SevenNet-l3i5 (machine-learned potential) gives AgMg<sub>14</sub>Sb (space group No. 187) (remark: without LO-TO splitting) a top zone-centre optical mode of 220 cm^-1.
DFT (PBE) gives RuZrSrBaO<sub>6</sub> (space group No. 47) a formation energy from the elements of -2.55 eV/atom.
DFT (PBE) predicts that Zr<sub>3</sub>HfS<sub>8</sub> (space group No. 115) (remark: doubtful: it includes the strain energy of another functional's geometry) has a formation energy from the elements of -1.34 eV/atom.
DFT (PBEsol) gives layered perovskite Ti<sub>3</sub>La<sub>2</sub>Li<sub>2</sub>O<sub>10</sub> (pressure: 12 GPa) an average electron effective mass of 0.57 m_e.
SevenNet-l3i5+D3(BJ) (machine-learned potential) gives Al<sub>5</sub>GaN<sub>6</sub> (space group No. 146) a formation energy from the elements of -1.39 eV/atom.
DFT (PBEsol) predicts that an ultrathin sheet of GaSe has a valence band maximum below the vacuum level of 5.88 eV.
WC gives Zr2WSiO8 (space group R3m) (+1.5% uniaxial strain along [0001]) (remark: doubtful: the average over energy may be far from the value at the Fermi level itself, and can even change the other way) an electronic density of states near the Fermi level (within about 0.4 eV) of 0.319 states/eV per atom.
r2SCAN meta-GGA gives Y<sub>4</sub>LaN<sub>5</sub> (space group No. 166) a V/N of 15.4 Å3/atom.